Compound & Symmetry & Functional & Remark & E_f [eV atom⁻¹] \\
\hline
Al3N2P & No. 156 & RPA@r²SCAN & - & -1.0 \\
Al3Pd & No. 11 & DFT-HSE06 & doubtful: it includes the strain energy of another functional's geometry & -0.5 \\